DFT results

Q: What does HSE06, on the structure from r²SCAN+rVV10, of the electrons alone, at long wavelengths give for Na2MnSnS4 (space group C2)?
A: The linear birefringence is 0.102 and the real part of the refractive index is 2.158.

Task: estimate the anisotropic Eliashberg theory in r²SCAN result for La2Zn3Al6 (space group P-62m).
Answer: r2SCAN superconducting critical temperature from the anisotropic Eliashberg equations with any spin–orbit coupling (SOC) correction applied 0.0 K

Task: estimate the DFT (r2SCAN) result for Sc3MoB7 (space group Cmcm, No. 63).
Answer: ρ 4.45 g/cm3, signed distance to the hull of all other phases (positive above) 70 meV atom⁻¹, E_coh 6.32 eV/atom and DOS at E_F 0.14 per eV per atom

Q: What does DFT (r2SCAN) give for RbAgPS3 (space group C2/m, No. 12)?
A: The total magnetic moment per atom is 0.00 μB per atom.

Task: estimate the DFT-PBEsol result for Ba2TmCu3O7 (space group Pmmm).
Answer: rigidity modulus 63 GPa and elastic modulus (E) 164 GPa

Task: estimate the DFT (r2SCAN) result for a Ca2RhIrO6(310) slab (space group C2/m, No. 12).
Answer: workfunction 3.84 eV

Q: What does r²SCAN+rVV10 give for ZrPtSn (space group F-43m)?
A: The V/N is 21.4 A^3/atom.

Q: What does HSE06 with spin-orbit coupling where it matters, over all directions give for CuAl3As2Se2 (space group P-4m2, No. 115)?
A: The effective mass of electrons is 0.42 m0.